When the (001) surface of Ba2MnO4 (space group I4/mmm) (13.1 Å film) is calculated with HSE03 (remark: not the ground state), the largest spin moment on one atom is 2.741 μB.

We ran hybrid DFT (HSE06) on the (100) surface plane of orthorhombic CdHgSSe (space group Pmn21) (8.5 Å thick) and found that its ionization potential is 6.30 eV.

When N_O (site 3 of 4) in monoclinic SnGe3O8 (space group P2/m) (1/32 substitution) is calculated with hybrid DFT (HSE06), the theoretical widest gap near the Fermi level is 3.232 eV, the theoretical gap between filled and empty levels is 3.232 eV, the net spin moment of the cell is 1 μB and the largest spin moment on one atom is 0.746 μB.

We ran r²SCAN-L on tetragonal BaMn2C2 (space group I4/mmm) and found that its density of states within about 0.2 eV of the Fermi level is 0.547 states/eV per atom, its spin polarisation near the Fermi level is -27.84 % and its largest spin moment on one atom is 1.279 μB.